First-principles data

transition-state theory on optB88-vdW//r2SCAN+rVV10 run on non-crystalline SiO2 with 4.1 surface OH groups per square nanometer, bis(cyclopentadienyl)cobalt adsorbed on a full inhibitor layer of acetic acid (bound by AcOH + OH* → C2H3O2* + H2O; 3.4 per nm²), 1.45 nm² supercell, gas pressure 10 Pa (remark: not checked against measurements; one patch of a glass that a learned potential made; the slab has a lower form; with estimated vibrations) finished: log10 of the equilibrium fractional coverage by the intact molecule, ignoring reactions (250 °C) = -5.3